tetragonal Nb₉AsO₂₅ (P4/n), +3% [110] uniaxial strain
functional: GGA-PBEsol
V/N: 13.7 Å³/atom

tetragonal Ti₂FeIr (P4/mmm)
functional: GGA-PBEsol
ΔH_f: -0.67 eV atom⁻¹

rhombohedral Ga₄NAs₂P (R3m)
functional: GGA-PBEsol
V/N: 19.1 Å³/atom

MgSc2Fe (P4/mmm), -1% biaxial strain in the (001) plane
functional: AM05
calculated energy gap: 0.00 eV

trigonal Ti₃Ru₄Ni₂Al₃ (P3̄m1), 67% unlike-species pairs, P3̄m1 ordering
functional: PET-OMat-S (machine-learned potential)
wavenumber of the lowest-lying optical phonon at the Brillouin zone centre (negative if imaginary): 95.16 cm-1

Y3Sc3Al2N8 (R3m), +1.5% uniaxial strain along [1-100]
functional: GGA-PBEsol
V/N: 11.7 Å³/atom

orthorhombic In₂TiN₃ (Cmmm)
functional: r²SCAN
ΔH_f: -0.35 eV atom⁻¹

Sc4PtNi2Al (R-3m)
functional: HSE06
calculated energy gap: 0.00 eV

tetragonal NbRu₃ (I4/mmm), -3.6% [001] uniaxial strain
functional: SevenNet-l3i5 (machine-learned potential)
strain energy E_s: 3.151 meV per atom
uniaxial stress (tension positive): -1.624 GPa

tetragonal SnZrO₃ (P4mm), +0.5% [110] uniaxial strain
functional: GGA-PBEsol
orientationally averaged effective hole mass (harmonic average): 0.501 m0

α-Bi₂SeO₅, sheared by +3.6% between the [001] and [100] axes
functional: r2SCAN+D3(BJ)
remark: doubtful
electron band mass: 0.69 m0

trigonal Sr₃Au₂Zn₂As₄ (P3̄m1)
functional: PET-MAD-S 1.6 (machine-learned potential)
isotropic shear modulus μ (Hill approximation): 32.24 GPa
Hill Young's modulus E_H: 81.45 GPa
C11: 118.2 GPa
C12: 40.30 GPa
C13: 30.84 GPa
C33: 84.72 GPa